First-principles data

We ran a learned potential on CoNiSi2 (cobalt nickel silicide) (space group P21) and found that its height above the crystal of the lowest other structure that a search finds, as a learned potential, and not DFT, relaxes both is 54 meV per atom.